DFT results

Sn2GeSi (P3m1) was studied in DFT-PBE, where its heat of formation equals 0.11 eV per atom.
Within rev-vdW-DF2, W₂SSe₃ (P3m1, trigonal) (remark: doubtful: it includes the strain energy of another functional's geometry) is found to have a heat of formation of -0.64 eV per atom.
Within SevenNet-0 (machine-learned potential), Li2IrOsO6 (R-3) is found to have a heat of formation of -1.27 eV per atom.
Within SevenNet-l3i5 (machine-learned potential), Sn2NTe (Pmm2) is found to have a heat of formation of 0.34 eV per atom.